Compound; Symmetry; Case; Functional; Remark; Work function φ [eV]; measured
Bi; -; (11-20)-oriented slab, ≈12 Å thick, Bi → In substitution at the outermost Bi sites; HSEsol; doubtful: this k-mesh is coarse for a metal; 3.94; -
hexagonal WN(11-20) slab; P-6m2, #187; d_slab = 5.7 Å; DFT-PBE; -; 4.47; WN (phase not stated): work function = 5 eV (capacitor top electrode material)
CrPtSe4; -; 2D sheet; DFT-PBE; -; 5.52; -
TiCrAlC; P-3m1; (10-10) surface, 10.3 Å film; DFT-PBE; doubtful; 3.72; -
RuPt(11-20) slab; P-6m2, #187; d_slab = 9.6 Å; DFT-r2SCAN; -; 4.91; -
ScVB2; P21/m; (010) surface, 4.6 Å film; DFT-PBE; -; 3.68; -
Heusler Co2MnGa; Fm-3m; (110) surface, 6.0 Å film; DFT-PBEsol; -; 4.77; -
FeB-type MnB(001) slab; -; d_slab = 8.1 Å; DFT (LDA); -; 5.11; -
Ti3MoN2(010) slab; Imm2, #44; d_slab = 4.1 Å; DFT-r2SCAN; -; 3.30; -
MnP-type PtSi(010) slab; -; d_slab = 5.4 Å; DFT-PBEsol; -; 4.87; PtSi (Pnma): work function = 5.4 eV (approximate mid-value of reported values)
AgCu2Sn; P-6m2; (11-20) surface, 4.1 Å film; DFT (LDA); doubtful; 4.67; -
Nb(111) slab; -; d_slab = 17.9 Å; DFT-r2SCAN; -; 3.86; work function = 4.36 eV (bcc, single crystal, (111) face)
NiSi; -; (001)-oriented slab, ~11 Å thick; DFT (LDA); -; 4.43; -
HfTiSi2; -; (010)-oriented slab, thickness t ≈ 10 Å (ordered-cell indices), Ta substitution at the outermost Hf sites; DFT-PBEsol; -; 4.35; -
GeBi2Te4; -; point defect P_Te (next to 3 Bi) in a sheet, 1 in every 16 substituted; DFT-r2SCAN; doubtful; 5.20; -
Sb2Te3; -; point defect Bi_Te (3-fold site) in a sheet, 1 in every 21 substituted; DFT-r2SCAN; doubtful; 5.09; -